Computed values

Compound & Case & Theory & Remark & Result \\
\hline
TiN(111)/Hf0.5Zr0.5O2 (orthorhombic)/TiN(111) + 5.6 O/nm² & Ti atom (bonded to 3 N at 2.03 to 2.08 Å, 1 O at 2.37 Å and 1 Si at 2.54 Å; bonded to the added Si; in the electrode's outer plane that the polarization points towards) at Si on Hf's site (2.0 Å into the orthorhombic Hf0.5Zr0.5O2 from the electrode's outer plane that the polarization points towards) in a stack & LAK ΔSCF on r2SCAN geometries & atoms' shifts narrowly missed their lab check; one small model of the interface; the oxide has a head-to-head domain wall; includes a wider rearrangement of the stack; atoms move off their sites & Fermi-level-referenced Ti 2p3/2 binding energy (calibrated with one measured line) 454.25 eV; Ti 2p core-electron binding energy (CEBE) minus its mean inside the electrode without the defect -0.78 eV \\
bare C54-TiSi2(001) & surface Ti atom (bonded to 7 Si, and to F of the adsorbate; 0.1 Å above the adsorbate-free surface's top heavy atom) beside reacted SF4 (split into S (on Si and Ti), 3 × F (on Ti) and F (on Si and Ti)), coverage 0.64 per nm² & PBEsol ΔSCF on r2SCAN+rVV10 geometries & its lab check passed, but had no case like this; the thin slab distorts; the surface is metastable, as it has a lower form; its calibration, in a metal, may not carry over; other products may be lower & Ti 2p3/2 BE (vs. EF, one-point calibration to experiment) 454.45 eV \\
pristine Ti(0001) & surface Ti atom (bonded to H and 9 Ti, and to N, C and Si of the adsorbate; 0.3 Å above the adsorbate-free surface's top heavy atom) beside reacted SiMe2(NMe2)2 (split into C4H10NSi (on Ti), 2 × H (on Ti) and C2H6N (on Ti)), coverage 0.84 per nm² & RPBE ΔSCF on r2SCAN+rVV10 geometries & its lab check passed, but had no case like this; other products may be lower & Ti 2p3/2 BE (vs. EF, one-point calibration to experiment) 454.00 eV; Ti 2p3/2 BE shift from the substrate signal 0.27 eV \\
clean anatase TiO2(101) & surface Ti atom (bonded to 5 O, and to I of the adsorbate; 0.8 Å below the adsorbate-free surface's top heavy atom) beside reacted SiH2I2 (split into H2ISi (on O and Ti) and I (on Ti)), coverage 0.86 per nm² & r2SCAN ΔSCF on r2SCAN+rVV10 geometries & its lab check passed, but had no case like this; its calibration, in a metal, may not carry over; other products may be lower; less sure, as electrons probably drifted into a level that the hole pulls down; less sure for a transition metal in a compound & Ti 2p3/2 core ionization energy (relative to the vacuum level of the surface with no adsorbate, calibrated using one experimental peak) 463.16 eV \\
bare (100) face of TiN & surface Ti atom (bonded to 5 N, and to C of the adsorbate; 0.1 Å below the adsorbate-free surface's top heavy atom; one of 4 alike) beside intact adsorbed CoCp(CO)2, coverage 0.86 per nm² & RPBE ΔSCF on r2SCAN+rVV10 geometries & its lab check passed, but had no case like this; partly dissociated, with a bond stretched by over 18%; its calibration, in a metal, may not carry over & Ti 2p3/2 BE (vs. EF, one-point calibration to experiment) 454.89 eV \\